{"formula": "interstitial oxygen in low-density amorphous InGaZnO₄ (4.75 g/cm³)", "case": "at a site where it rests at charge 0 as a peroxide ion, with O bonded to Ga at 1.91 Å, In at 2.21 Å, and O bonded to Zn at 2.06 Å, In at 2.22 Å, Fermi level at the conduction band minimum, against ½O2", "xc": "hybrid DFT (HSE06)", "remark": "a learned potential made the glass; not checked against measurements, and a related check on crystals missed; one site in one model", "formation energy in charge state 0 [eV]": 0.83, "formation energy in charge state -2 [eV]": -1.38}
{"formula": "isolated Te⁰–Os⁰ atom pair", "case": "lowest-lying state found, unrestricted orbitals", "xc": "scalar-relativistic MP2", "remark": "unlike r2SCAN's", "net number of unpaired spins at a separation of 1.8 Å": 0.00, "net number of unpaired spins at a separation of 2 Å": 4}